HoY3Fe4Ge8O28 in P1, interstitial Al | r2SCAN+U (remark: 4f moments left out) | difference in total cell magnetic moment (with minus without one interstitial Al atom) 1 μ_B
Ga₄SnSb₂Te in No. 121, Al in an interstitial position | r2SCAN+rVV10 | difference in total cell magnetic moment (with minus without one interstitial Al atom) 0.00 μ_B
orthorhombic Ni₄B₃, Al in an interstitial position | r2SCAN | difference in total cell magnetic moment (with minus without one interstitial Al atom) 0.00 μ_B